an O vacancy with 2 Al in place of Zr and Hf beside it near the interface of orthorhombic Hf0.5Zr0.5O2(100) on amorphous SiO2, 0.7 Å into the orthorhombic Hf0.5Zr0.5O2 from interface 1; HSE06 (remark: one site in one model; one charge is only metastable; this method missed its lab check); transition level above valence band of orthorhombic Hf0.5Zr0.5O2 (0/-1) 5.95 eV